Rb4F3Br [Pmmm, #47] by DFT-PBEsol (remark: doubtful) -> hole effective mass (harmonic mean over directions) 1.557 m_e
SNF3 [Pnma], at 2 GPa by v2-sregTM -> hole effective mass (harmonic mean over directions) 2.643 m_e
Ba3MgTa2O9 [P-3m1, #164], under 9 GPa by HISS (remark: doubtful) -> hole effective mass (harmonic mean over directions) 1.178 m_e
BrI [Cmcm], -1% biaxial strain in the (001) plane by optPBE-vdW (remark: doubtful: it relaxed to a cell whose proportions differ from the given one's by over 8%) -> hole effective mass (harmonic mean over directions) 1.583 m_e, total energy per atom referenced to zero strain 0.482 meV atom⁻¹, average in-plane stress (σxx + σyy)/2 (tensile > 0) -0.109 GPa